Simulation summary

With LAK, we obtain for Sr2NbSnO6 (P4/mmm) a density of states within about 0.2 eV of the Fermi energy of 0.334 states/eV per atom.

With DFT-PBEsol, we obtain for BaAlGe (P-6m2) a density of states within about 0.2 eV of the Fermi energy of 0.565 states/eV per atom, an average electron speed at the Fermi level of 4.356 10⁵ m/s, a Voigt–Reuss–Hill shear modulus of 36.16 GPa, a Young's modulus E in the Hill approximation of 86.52 GPa, a second-order elastic constant C11 of 108.6 GPa and a second-order elastic constant C12 of 30.50 GPa.

With RPBE, we obtain for NiAgCu (P3m1) a density of states within about 0.2 eV of the Fermi energy of 0.626 states/eV per atom, a spin polarization near the Fermi level of -22.54 % and a maximum local spin moment of 0.212 μB.

Calculations on PtNiCu3 (P3m1) (lattice fixed to that of PtNiAl3) with DFT-PBE (remark: doubtful) yield a density of states within about 0.2 eV of the Fermi energy of 0.798 states/eV per atom.